cubic zirconium nitride (ZrN) (No. 225), Cd atom occupying a Zr lattice site (Cd_Zr), rich limits set by the pure elements or spontaneous vacancies, ignoring other compounds by r2SCAN (remark: not checked against measurements) → defect formation energy of dissolved Cd, Zr-rich chemical potentials, bulk Cd reference 4.18 eV, defect formation energy of dissolved Cd, N-rich chemical potentials, bulk Cd reference 1.96 eV
orthorhombic titanium disilicide (TiSi₂) (No. 70), K atom occupying a Si lattice site (K_Si), rich limits set by the pure elements or spontaneous vacancies, ignoring other compounds by RPBE on r2SCAN geometries (remark: not checked against measurements) → defect formation energy of dissolved K, Ti-rich chemical potentials, bulk K reference 4.92 eV, defect formation energy of dissolved K, Si-rich chemical potentials, bulk K reference 5.70 eV
orthorhombic rhodium silicide (RhSi) (No. 62), Cu atom occupying a Si lattice site (Cu_Si), rich limits set by the pure elements or spontaneous vacancies, ignoring other compounds by optB86b-vdW on r2SCAN geometries (remark: not checked against measurements) → defect formation energy of dissolved Cu, Rh-rich chemical potentials, bulk Cu reference 0.81 eV, defect formation energy of dissolved Cu, Si-rich chemical potentials, bulk Cu reference 2.38 eV
tetragonal molybdenum disilicide (MoSi₂) (No. 139), Mn atom occupying a Mo lattice site (Mn_Mo) by RPBE on r2SCAN geometries (remark: not checked against measurements; may not be converged with the cell's size) → Mn impurity formation energy, referenced to bulk Mn and bulk Mo 0.88 eV